GaAl7N8 (Cm), Re on Ga's site, an ordered alloy by HSE06 (remark: spin-orbit coupling matters here, and is left out; less sure for a partly filled d or f shell; the host's gap may be too narrow) → triple donor level (2+/3+) above E$_v$ 0.52 eV, triple donor level (2+/3+) below E$_c$ 4.71 eV, double donor level (+/2+) above E$_v$ 2.26 eV, double donor level (+/2+) below E$_c$ 2.97 eV, donor level (0/+) above E$_v$ 3.15 eV, donor ionization energy (0/+) 2.08 eV
amorphous InGaO_x (In/Ga = 1/2), O atom (bonded to 2 In and 1 Ga; 2.78 Å from the defect) at interstitial H (charge +1; as a hydroxyl; nearest metals Ga at 2.4 Å, In at 2.8 Å, Ga at 2.8 Å, In at 3.0 Å and Ga at 3.1 Å) by LAK on r²SCAN geometries (remark: such values missed their lab check; a learned potential made the glass) → C_Q (e²qQ/h) of ¹⁷O 5.44 MHz
diamond(100)-(2×1), with one H on each dimer atom, after replacing 4.0 H per nm² by Cl, in-plane supercell area: 1.01 nm2 by r²SCAN+rVV10 (remark: from a provisional projection) → mean ICOHP of the intact C–C back bonds before modification, for surface C bonded to 1 Cl of the added atoms -10.07 eV, mean ICOHP per intact C–C back bond in the modified surface, surface C carrying 1 added Cl -10.20 eV
α-Ga$_2$O$_3$ (R$\bar{3}$c), N substituting for O (NO), charge state +5, off-site N (interstitial–vacancy-like), free-carrier scattering neglected, defect concentration 1×10²⁰ cm⁻³ by r²SCAN + T-matrix and Boltzmann transport (remark: this method missed its lab check on dopants that give free carriers; the defect's scattering is probably a little low) → average inverse phonon lifetime due to defects at 1.5 THz 19 ns⁻¹, average inverse phonon lifetime due to defects at 2 THz 74 ns⁻¹, average inverse phonon lifetime due to defects at 3 THz 410 ns⁻¹, average inverse phonon lifetime due to defects at 4 THz 270 ns⁻¹, average inverse phonon lifetime due to defects at 6 THz 260 ns⁻¹, average inverse phonon lifetime due to defects at 8 THz 280 ns⁻¹